B-substituted Al0.75Sc0.25N in the layered hexagonal phase, kept flat, with B at 8.33% cation-site occupancy, -2% biaxial strain relative to the wurtzite phase's (0001) plane, one Al32Sc12B4N48 SQS cell by r2SCAN (remark: not checked against measurements) → unit-cell edge length a 3.146 Å, unit-cell parameter c 4.721 Å